PBEsol gives BaPbSe$_2$ in P4/mmm a shear modulus (Hill average) of 23.04 GPa, a Young's modulus (Hill average) of 59.23 GPa, an elastic constant C11 of 77.43 GPa, an elastic constant C12 of 45.96 GPa and an elastic constant C13 of 13.56 GPa. PET-OMAD-S (machine-learned potential) predicts that MgCdZnO3 in P21/m has a shear modulus (Hill average) of 58.14 GPa, a Young's modulus (Hill average) of 155.2 GPa, a Poisson's ratio (Hill average) of 0.335, a longitudinal speed of sound in a polycrystal of 6.015 km/s, a transverse speed of sound in a polycrystal of 2.997 km/s and an elastic Debye temperature of 454.4 K. PBEsol gives SrPbTi$_2$O$_6$ in Pmm2 (remark: doubtful: two programs disagree under PBEsol) a shear modulus (Hill average) of 71.89 GPa, a Young's modulus (Hill average) of 180.4 GPa, a longitudinal speed of sound in a polycrystal of 5.724 km/s, a transverse speed of sound in a polycrystal of 3.284 km/s and an elastic Debye temperature of 472.8 K. PET-OMAD-S (machine-learned potential) predicts that YIn6GaN8 in P3m1 has a shear modulus (Hill average) of 37.90 GPa, a Young's modulus (Hill average) of 103.6 GPa, an elastic constant C11 of 192.2 GPa, an elastic constant C12 of 100.5 GPa, an elastic constant C13 of 90.89 GPa and an elastic constant C33 of 214.6 GPa. PBEsol gives LuGaSe2 in R-3m a shear modulus (Hill average) of 30.48 GPa, a Young's modulus (Hill average) of 74.43 GPa, an elastic constant C11 of 84.29 GPa, an elastic constant C12 of 19.72 GPa, an elastic constant C13 of 28.49 GPa and an elastic constant C33 of 78.32 GPa. PET-OMat-S (machine-learned potential) gives Zn$_2$GeSiP$_4$ in I$\bar{4}$2m a shear modulus (Hill average) of 53.92 GPa, a Young's modulus (Hill average) of 131.3 GPa, an elastic constant C11 of 124.7 GPa, an elastic constant C12 of 52.91 GPa, an elastic constant C13 of 52.56 GPa and an elastic constant C33 of 131.8 GPa. LDA gives B2 cesium iodide a shear modulus (Hill average) of 9.99 GPa, a Young's modulus (Hill average) of 25.03 GPa, an elastic constant C11 of 29.37 GPa, an elastic constant C12 of 10.56 GPa and an elastic constant C44 of 10.41 GPa. In experiments on it, the shear modulus is 7.28 GPa (CsCl type, 295 K, Hill average of measured single-crystal constants, ultrasonic pulse), the Young's modulus is 18 GPa, the C11 is 24.6 GPa (B2, single crystal, 298 K), the C12 is 6.7 GPa (300 K) and the C44 is 6.2 GPa (single crystal, 293 K, ultrasonic). MACE-MPA-0+D3(BJ) (machine-learned potential) gives AcZn$_2$VN$_4$ in I$\bar{4}$2m a shear modulus (Hill average) of 55.71 GPa, a Young's modulus (Hill average) of 147.7 GPa, an elastic constant C11 of 251.5 GPa, an elastic constant C12 of 129.4 GPa, an elastic constant C13 of 103.4 GPa and an elastic constant C33 of 153.7 GPa. PET-OMat-S (machine-learned potential) gives TiMo$_5$Pt$_2$ in P$\bar{4}$m2 a shear modulus (Hill average) of 71.77 GPa, a Young's modulus (Hill average) of 195.3 GPa, an elastic constant C11 of 376.1 GPa, an elastic constant C12 of 170.4 GPa, an elastic constant C13 of 157.6 GPa and an elastic constant C33 of 373.4 GPa. PET-OMat-S (machine-learned potential) predicts that CsNa2InCl6 in R3 has a shear modulus (Hill average) of 5.25 GPa, a Young's modulus (Hill average) of 14.04 GPa, an elastic constant C11 of 22.49 GPa, an elastic constant C12 of 10.52 GPa, an elastic constant C13 of 9.28 GPa and an elastic constant C33 of 25.66 GPa. PET-OMAD-S+D3(BJ) (machine-learned potential) predicts that Mg3SeO2 in Cmc21 has a shear modulus (Hill average) of 47.67 GPa, a Young's modulus (Hill average) of 121.9 GPa, a highest zone-centre vibration of the computed cell of 566.9 cm⁻¹, a Poisson's ratio (Hill average) of 0.278, a longitudinal speed of sound in a polycrystal of 6.726 km/s and a transverse speed of sound in a polycrystal of 3.727 km/s. MACE-MPA-0 (machine-learned potential) gives Cu$_4$Ta$_3$NbO$_{12}$ in C2 a shear modulus (Hill average) of 24.41 GPa, a Young's modulus (Hill average) of 64.10 GPa, a highest zone-centre vibration of the computed cell of 874.6 cm⁻¹, an energy of mixing from CuNbO3 and CuTaO3 in the C2/m structure of 1.932 meV/atom, a Poisson's ratio (Hill average) of 0.313 and a longitudinal speed of sound in a polycrystal of 3.816 km/s. PET-OMAD-S (machine-learned potential) predicts that MgPtCu$_4$ in F$\bar{4}$3m has a shear modulus (Hill average) of 58.30 GPa, a Young's modulus (Hill average) of 154.6 GPa, an elastic constant C11 of 212.2 GPa, an elastic constant C12 of 115.4 GPa, an elastic constant C44 of 66.06 GPa and a Poisson's ratio (Hill average) of 0.326. PBEsol predicts that MgHgIn2F10 in P-1 has a shear modulus (Hill average) of 17.30 GPa, a Young's modulus (Hill average) of 44.32 GPa, a Poisson's ratio (Hill average) of 0.281, a longitudinal speed of sound in a polycrystal of 3.285 km/s and a transverse speed of sound in a polycrystal of 1.813 km/s. PET-OMAD-S (machine-learned potential) predicts that NaCl-type scandium phosphide has a shear modulus (Hill average) of 60.15 GPa, a Young's modulus (Hill average) of 150.1 GPa, an elastic constant C11 of 239.3 GPa, an elastic constant C12 of 28.78 GPa, an elastic constant C44 of 40.60 GPa and a Poisson's ratio (Hill average) of 0.247. MACE-MPA-0 (machine-learned potential) predicts that LuC$_8$ in P6/mmm has a shear modulus (Hill average) of 101.4 GPa, a Young's modulus (Hill average) of 266.8 GPa, an elastic constant C11 of 743.9 GPa, an elastic constant C12 of 131.9 GPa, an elastic constant C13 of 76.53 GPa and an elastic constant C33 of 309.3 GPa.